Calculations on RuIrNi3Al5 [P4mm] with BLYP yield an electronic DOS in a window of about ±0.2 eV centered on the Fermi energy of 0.434 states/eV per atom. With SOGGA, we obtain for Zr₂AgAuCd₄ [Amm2] an electronic DOS in a window of about ±0.2 eV centered on the Fermi energy of 0.521 states/eV per atom. With LDA, we obtain for Hf₂VRu [P4/mmm] (remark: not the ground state) an electronic DOS in a window of about ±0.2 eV centered on the Fermi energy of 1.414 states/eV per atom, an average band velocity magnitude at EF of 3.208 10⁵ m/s and a maximum site-projected spin moment of 0.000 μB. Calculations on inverse Heusler Fe2CoSi [F-43m] (+3% biaxial strain in the (001) plane) with HSE12s (remark: doubtful: the run may have ended in a false, metastable or unconverged electronic or spin state) yield an electronic DOS in a window of about ±0.2 eV centered on the Fermi energy of 0.403 states/eV per atom, a spin polarization P close to the Fermi level of -52.17 % and a maximum site-projected spin moment of 3.202 μB. With r²SCAN, we obtain for Mn3Fe3PtPd [P4mm] (on the lattice of Mn3Fe3PtNi) an electronic DOS in a window of about ±0.2 eV centered on the Fermi energy of 0.593 states/eV per atom, a spin polarization P close to the Fermi level of -49.76 % and a maximum site-projected spin moment of 3.788 μB. Calculations on Hg4SSeTe2 [C2/m] with LAK yield an electronic DOS in a window of about ±0.2 eV centered on the Fermi energy of 0.531 states/eV per atom. Calculations on InFeIr₂ [Fm3̄m] (on the lattice of MgFeIr2) with SOGGA yield an electronic DOS in a window of about ±0.2 eV centered on the Fermi energy of 0.809 states/eV per atom, an average band velocity magnitude at EF of 2.266 10⁵ m/s, a spin polarization P close to the Fermi level of -77.34 % and a maximum site-projected spin moment of 3.052 μB. With vdW-DF, we obtain for alpha-chromium (+1% biaxial strain in the (001) plane, other dimensions held) an electronic DOS in a window of about ±0.2 eV centered on the Fermi energy of 0.706 states/eV per atom and an average band velocity magnitude at EF of 5.309 10⁵ m/s. Calculations on Mn₂Co₄SiGe [P4/mmm] with optB88-vdW yield an electronic DOS in a window of about ±0.2 eV centered on the Fermi energy of 0.301 states/eV per atom, a spin polarization P close to the Fermi level of 97.06 % and a maximum site-projected spin moment of 3.040 μB. Calculations on Al₄BN₄As [R3m] with vdW-DF yield an electronic DOS in a window of about ±0.2 eV centered on the Fermi energy of 0.104 states/eV per atom. With r²SCAN, we obtain for Ca₂IrInO₆ [C2/m] an electronic DOS in a window of about ±0.2 eV centered on the Fermi energy of 0.409 states/eV per atom, a spin polarization P close to the Fermi level of -99.86 % and a maximum site-projected spin moment of 1.164 μB. With HSE12s, we obtain for CaAu₄In₂ [I4/mmm] an electronic DOS in a window of about ±0.2 eV centered on the Fermi energy of 0.260 states/eV per atom. With r²SCAN, we obtain for Ni₇Hg [Fm3̄m] an electronic DOS in a window of about ±0.2 eV centered on the Fermi energy of 1.132 states/eV per atom, a spin polarization P close to the Fermi level of -73.54 % and a maximum site-projected spin moment of 0.797 μB. Calculations on TiPt₂Se₃Te₃ [P3m1] with mBEEF yield an electronic DOS in a window of about ±0.2 eV centered on the Fermi energy of 0.332 states/eV per atom. With HSE06, we obtain for Ni₅Cu [P6̄m2] (+1.5% biaxial strain in the (0001) plane, other dimensions held) an electronic DOS in a window of about ±0.2 eV centered on the Fermi energy of 0.303 states/eV per atom, a spin polarization P close to the Fermi level of -24.92 % and a maximum site-projected spin moment of 1.064 μB. With r²SCAN, we obtain for Cu₃AlS₄ [I4̄2m] (remark: doubtful: the average over energy may be far from the value at the Fermi level itself, and can even change the other way) an electronic DOS in a window of about ±0.2 eV centered on the Fermi energy of 0.698 states/eV per atom. With HSEsol, we obtain for Ag₃Sb₂ [Ibam] an electronic DOS in a window of about ±0.2 eV centered on the Fermi energy of 0.365 states/eV per atom. With revTPSS, we obtain for Sc₂SnN [P6₃/mmc] an electronic DOS in a window of about ±0.2 eV centered on the Fermi energy of 0.316 states/eV per atom. Calculations on LaCoIn5 [P4/mmm] (+1.5% shear strain between [100] and [001]) with r²SCAN yield an electronic DOS in a window of about ±0.2 eV centered on the Fermi energy of 0.369 states/eV per atom, an energy difference ΔE with respect to the unstrained lattice of 0.545 meV atom⁻¹ and a shear component of the stress tensor of 0.499 GPa. Calculations on Sc₃Ag₂ [I4/mmm] with HSE06 yield an electronic DOS in a window of about ±0.2 eV centered on the Fermi energy of 0.576 states/eV per atom, a GH of 38.70 GPa, a VRH Young's modulus of 98.57 GPa, a C11 of 100.3 GPa, a C12 of 59.52 GPa and a C13 of 54.72 GPa. Calculations on TiVGe₂ [Pmm2] (-1.5% biaxial strain in the (100) plane) with LAK yield an electronic DOS in a window of about ±0.2 eV centered on the Fermi energy of 0.601 states/eV per atom and an average band velocity magnitude at EF of 4.228 10⁵ m/s. With r2SCAN+SOC, we obtain for Pd₃S [Cmcm] (-3% uniaxial strain along [100]) an electronic DOS in a window of about ±0.2 eV centered on the Fermi energy of 0.336 states/eV per atom. Calculations on NbSnS₂Se₂ [P3̄m1] with vdW-DF yield an electronic DOS in a window of about ±0.2 eV centered on the Fermi energy of 0.411 states/eV per atom. Calculations on Sr₂RuSnO₆ [P4/mmm] with LDA yield an electronic DOS in a window of about ±0.2 eV centered on the Fermi energy of 0.425 states/eV per atom, a spin polarization P close to the Fermi level of 4.32 % and a maximum site-projected spin moment of 0.087 μB.